At the r2SCAN with semicore states level, a Zn atom (bonded to 4 O at 1.92 to 2.03 Å) in underdense amorphous InGaZnO$_{4}$ of density 5.53 g/cm³ (melt-quench model no. 4, without defects) (remark: such values missed their lab check; a learned potential made the glass; the sign means little, as η is near 1) shows a ⁶⁷Zn NQCC (C_Q) of -13.1 MHz.